Simulation summary

We ran DD-r2SCANH on ZrGeO4 [Cmmm] (uniaxially strained by -0.75% along [100]) and found that its computed band gap E_g is 3.8 eV.
When M'-GdTaO4 is calculated with HSE06 hybrid DFT, the lowest Γ-point phonon frequency excluding acoustic modes (imaginary reported as negative) is 105.0 cm^-1.
We ran r2SCAN+SOC on HgZnSe2 [Cm] (under 1 GPa pressure) and found that its atomic volume is 25 Å3/atom.
When Li2InGaSe4 [I-4] (under 6 GPa pressure) is calculated with B3LYP, the computed direct band gap is 3.374 eV.
We ran r2SCAN meta-GGA on Zn8Al [I4/mmm] (remark: without LO-TO splitting) and found that its highest optical phonon frequency at Γ is 237 cm^-1.
When In2GaAl2As5 [R3m] is calculated with r2SCAN meta-GGA (remark: without LO-TO splitting), the highest optical phonon frequency at Γ is 373 cm^-1.
When chalcopyrite AgAlSe2 (under 0.5 GPa pressure) is calculated with DFT (PBEsol), the lowest Γ-point phonon frequency excluding acoustic modes (imaginary reported as negative) is 22.73 cm^-1.
We ran HSE06 hybrid DFT on CsRbHgO2 [I4mm] and found that its atomic volume is 27 Å3/atom.
When ScCdNi4 [F-43m] is calculated with r2SCAN meta-GGA, the lattice parameter a is 6.812 Å, the ρ_calc is 8.241 g cm⁻³ and the mean nearest-neighbour distance is 2.541 Å.
When As4Se3 [R-3m] is calculated with vdW-DF-cx (remark: without LO-TO splitting), the highest optical phonon frequency at Γ is 267 cm^-1.
We ran r2SCAN meta-GGA on La2PtPdP2 [P-6m2] (+2% isotropic strain within the (0001) plane) and found that its mean density of states in a window of roughly ±0.2 eV centred on E_F is 0.214 states/eV per atom, its strain energy is 12.62 meV per atom and its mean in-plane stress σ_∥ (positive = tensile) is 4.506 GPa.
We ran DFT (PBEsol) on Ge3C [R3m] (uniaxially strained by -0.75% along [11-20]) and found that its computed band gap E_g is 0.0 eV.
When Al4NAs2P [P3m1] is calculated with r2SCAN meta-GGA, the lowest Γ-point phonon frequency excluding acoustic modes (imaginary reported as negative) is 59.85 cm^-1.
When MgRh5 [P-62m] is calculated with N12, the mean density of states in a window of roughly ±0.2 eV centred on E_F is 1.292 states/eV per atom.
We ran DFT (PBEsol) on BaSrPb4Te6 [C2/m] (uniaxially strained by -1.2% along [010]) (remark: doubtful) and found that its mean electronic dielectric constant ε_∞ is 15.83 and its static refractive index n(0) averaged over directions is 3.978.
When Sc3GeTe2 [Immm] is calculated with SCAN, the mean density of states in a window of roughly ±0.2 eV centred on E_F is 0.397 states/eV per atom.